Calculated properties

Within r²SCAN, CaNi2In2 [C2/m] is found to have a mass per unit volume of 6.41 g/cm³, an energy relative to competing phases of 65 meV per atom, an E_coh of 3.52 eV/atom and an electronic DOS g(E_F) of 0.59 per eV per atom. Ba3Sc2Te2O12 [Pn-3m] was studied in r²SCAN, where its mass per unit volume equals 5.90 g/cm³ and its E_coh equals 5.39 eV/atom. Within r²SCAN, SnSiSe4 [I-4] is found to have a mass per unit volume of 4.33 g/cm³, an energy relative to competing phases of 13 meV per atom and an E_coh of 3.46 eV/atom. Co31Pt9Cu6Ge2 [P3m1] was studied in r²SCAN, where its mass per unit volume equals 11.88 g/cm³, its energy relative to competing phases equals 51 meV per atom, its E_coh equals 4.83 eV/atom and its electronic DOS g(E_F) equals 0.53 per eV per atom. Within r²SCAN, KBaSr2CdAsS3 [Pm] is found to have a mass per unit volume of 3.93 g/cm³ and an E_coh of 3.90 eV/atom. Within r²SCAN, Nb6AsSeS6 [Pm] is found to have a mass per unit volume of 5.33 g/cm³, an energy relative to competing phases of 28 meV per atom, an E_coh of 5.59 eV/atom and an electronic DOS g(E_F) of 0.38 per eV per atom. Within r²SCAN+rVV10, perovskite SrHfS3 [Pnma] is found to have a mass per unit volume of 5.23 g/cm³, an energy relative to competing phases of 12 meV per atom and an E_coh of 5.68 eV/atom. NaSrB2S4 [I4/mcm] was studied in r²SCAN, where its mass per unit volume equals 2.62 g/cm³, its energy relative to competing phases equals 415 meV per atom, its E_coh equals 4.18 eV/atom and its electronic DOS g(E_F) equals 0.46 per eV per atom. Within r²SCAN, AgAu3Sc4O8 [P2/m] is found to have a mass per unit volume of 7.58 g/cm³, an energy relative to competing phases of 9 meV per atom and an E_coh of 5.69 eV/atom. Within r²SCAN+rVV10, CaCoSc2SbI4 [R3m] is found to have a mass per unit volume of 4.87 g/cm³, an energy relative to competing phases of 27 meV per atom and an E_coh of 3.98 eV/atom. NiZnAs [F-43m] was studied in r²SCAN+rVV10, where its mass per unit volume equals 7.56 g/cm³, its energy relative to competing phases equals 3 meV per atom, its E_coh equals 3.48 eV/atom and its electronic DOS g(E_F) equals 0.44 per eV per atom. Within r²SCAN, LiNb12C9S6 [P-31m] is found to have a mass per unit volume of 6.10 g/cm³, an energy relative to competing phases of 9 meV per atom, an E_coh of 6.80 eV/atom and an electronic DOS g(E_F) of 0.10 per eV per atom.